DFT-r2SCAN gives PdPtSe4 (Pca21) (2 + 2 superlattice) an electronic density of states near the Fermi level (within about 0.4 eV) of 0.611 states/eV per atom. DFT (LDA) gives Ga2AlInO4 (R-3m) (2 + 2 superlattice) (remark: doubtful: it includes the strain energy of another functional's geometry) an E_f of -1.90 eV per atom. BEEF-vdW gives Zr₃Au₂In (#123) a cell volume per atom of 20.9 A^3/atom. DFT-HSE06 predicts that Co₃Pt (#139) has a calculated bandgap of 0.00 eV.